DFT results

r2SCAN predicts that RaSr3Sn2 [Pmc21, no. 26] has a Sn 5s PDOS per atom integrated over occupied states of 1.7, a barycentre of the filled part of the Sn 5s band referenced to the valence band edge Ev of -6.33 eV, a Sn 5p PDOS per atom integrated over occupied states of 4.4 and a barycentre of the filled part of the Sn 5p band referenced to the valence band edge Ev of -0.89 eV.
r2SCAN gives Y2Fe2Si2B [C2/m] a total magnetic moment per atom of 0.00 μB/atom.
r2SCAN+rVV10 gives CsNaReS4 [P21/m, no. 11] a calculated band gap in the presence of spin-orbit coupling of 0.00 eV.
r2SCAN predicts that Ag4Au8Ga [Pmm2] has an electric field gradient (EFG) Vzz at gallium nuclei of -10.7 ×10²¹ V/m², an electric field gradient asymmetry η at the gallium nucleus of 0.00, a modulus of the gallium nuclear quadrupole coupling e²Qq/h of 44.4 MHz and a highest Ga NQR frequency of 22.2 MHz.
r2SCAN+U predicts that ScVF6 [Fm-3m, no. 225] has a linear pressure coefficient of Eg of -10.6 meV/GPa, a calculated ∂Eg/∂(ln V) of 1.12 eV, a calculated hydrostatic deformation potential of the lowest direct gap (dE/d ln V) of 0.72 eV, a relative change in magnetic moment per unit volumetric strain, (dM/M)/(dV/V) of 0.07 and a bulk modulus of 106 GPa.
r2SCAN+rVV10 gives La6Ge2BiTe3 [C2/m, no. 12] a calculated band gap in the presence of spin-orbit coupling of 0.00 eV.
r2SCAN+rVV10 gives K2Pb2Te2S [C2/m] an electric field gradient (EFG) Vzz at tellurium nuclei of 12.9 ×10²¹ V/m², an electric field gradient asymmetry η at the tellurium nucleus of 0.07, an electric field gradient (EFG) Vzz at sulfur nuclei of 8.26 ×10²¹ V/m², an electric field gradient asymmetry η at the sulfur nucleus of 0.58, a modulus of the sulfur nuclear quadrupole coupling e²Qq/h of 13.9 MHz and a highest S NQR frequency of 7.31 MHz.
r2SCAN predicts that Bi6RuO12 [P-1] has a shear modulus μ of 24.7 GPa, a Young's modulus of elasticity of 67.2 GPa, a negative ratio of transverse to axial strain of 0.36, a ρ of 9.02 g/cm3, a bulk modulus of 79.1 GPa and a universal anisotropy of 5.6.
HSE06 predicts that (CH3NH3)2NaRuBr6 [C2/m, no. 12] has a calculated bandgap energy of 1.94 eV.
r2SCAN+rVV10 gives PaOCl [R-3m, no. 166] an energy above hull (E_hull) of 34 meV/atom, a cohesion energy of 6.56 eV atom⁻¹, a ρ of 7.57 g/cm3 and a ΔHf (incl. SOC) of -2.877 eV atom⁻¹.
r2SCAN gives Zn9Ga2Al [P4/mmm, no. 123] (remark: elastically unstable) a ρ of 6.97 g/cm3.
r2SCAN gives GaSi3C3N [Pm, no. 6] an electron DOS effective mass of 0.68 mₑ, a conduction-band effective DOS at 300 K of 1.4e+19 cm⁻³, an energy offset of the second conduction band from the first of 0.63 eV, a valence-band hole effective mass of 0.84 mₑ, a mdh* of 1.1 mₑ and a hole effective density of states (Nv) at 300 K of 2.8e+19 cm⁻³.